| Compound | System | Theory | Remark | Result |
|---|---|---|---|---|
| a-GaZnO (Ga:Zn = 1:5) | Zn atom (bonded to 4 O at 1.93 to 2.09 Å), defect-free quenched configuration #4 | r²SCAN with semicore states | such values missed their lab check; a learned potential made the glass | zinc-67 quadrupolar coupling C_Q 27.7 MHz |
| a-InZnO (In:Zn = 1:3) | Zn atom (bonded to 4 O; 2.38 Å from the defect) at an O vacancy (charge +2; the missing O was bonded to 4 Zn; nearest metals Zn at 2.2 Å, Zn at 2.4 Å, Zn at 2.5 Å, Zn at 2.8 Å and Zn at 3.5 Å) | HSE06 on r²SCAN geometries | such values missed their lab check; a learned potential made the glass | zinc-67 quadrupolar coupling C_Q 46.8 MHz |
| a-InZnO (In:Zn = 1:2) | Zn atom (neighbours O at 1.93, 1.97, 1.98 and 2.13 Å; nearest metal Zn at 2.78 Å; 2.7 Å from the defect) at interstitial H (charge +1; as a hydroxyl; nearest metals Zn at 2.5 Å, Zn at 2.5 Å, Zn at 2.7 Å, Zn at 2.7 Å and In at 2.8 Å) | r2SCAN meta-GGA | such values missed their lab check; a learned potential made the glass | zinc-67 quadrupolar coupling C_Q 22.7 MHz; quadrupolar asymmetry 0.63 |
| amorphous Ga-Zn oxide (Ga:Zn = 1:2) | Zn atom (bonded to 4 O; 2.56 Å from the defect) at an O vacancy (charge +2; the missing O was bonded to 1 Ga and 2 Zn; nearest metals Zn at 1.9 Å, Ga at 2.2 Å, Zn at 2.6 Å, Ga at 3.2 Å and Ga at 3.9 Å) | r2SCAN meta-GGA | such values missed their lab check; a learned potential made the glass; includes a lasting rearrangement of the glass | zinc-67 quadrupolar coupling C_Q -28.9 MHz; quadrupolar asymmetry 0.80 |
| InGaZnO4 (amorphous) | Zn atom (bonded to 4 O; 3.92 Å from the defect) at an O vacancy holding one H (charge -1; as H on metal; the missing O was bonded to 3 In and 1 Zn; nearest metals In at 1.7 Å, Zn at 1.7 Å, In at 2.1 Å, In at 2.5 Å and Ga at 3.6 Å) | HSE06 on r²SCAN geometries | such values missed their lab check; a learned potential made the glass; it may ionize in a larger cell; metals trap two of the electrons, and in HSE06 such forms are almost never as stable as charge +1 | zinc-67 quadrupolar coupling C_Q 19.7 MHz |
| a-GaZnO (Ga:Zn = 1:1) | Zn atom (bonded to 4 O at 1.95 to 2.11 Å), defect-free quenched configuration #6 | r²SCAN with semicore states | such values missed their lab check; a learned potential made the glass | zinc-67 quadrupolar coupling C_Q 36.7 MHz |
| a-InZnO (In:Zn = 1:5) | Zn atom (bonded to 4 O; 3.52 Å from the defect) at an O vacancy with one H 2.7 Å away (charge -1; as H on metal; the missing O was bonded to 4 Zn; the metals nearest to the vacant site are Zn at 1.6 Å, Zn at 1.7 Å, Zn at 1.7 Å, Zn at 2.8 Å and Zn at 3.1 Å) | LAK on r²SCAN geometries | such values missed their lab check; a learned potential made the glass; metals trap two of the electrons, and in HSE06 such forms are almost never as stable as charge +1 | zinc-67 quadrupolar coupling C_Q 17.3 MHz |
| a-InGaZnO (In:Ga:Zn = 1:3:6) | Zn atom (bonded to 4 O; 3.76 Å from the defect) at an O vacancy holding one H (charge -1; as H on metal; the missing O was bonded to 1 In, 1 Ga and 2 Zn; nearest metals Zn at 1.5 Å, Ga at 1.7 Å, Zn at 2.0 Å, In at 2.6 Å and Ga at 3.5 Å) | r2SCAN meta-GGA | such values missed their lab check; a learned potential made the glass; metals trap two of the electrons, and in HSE06 such forms are almost never as stable as charge +1; the sign means little, as η is near 1 | zinc-67 quadrupolar coupling C_Q -13.1 MHz; quadrupolar asymmetry 0.99 |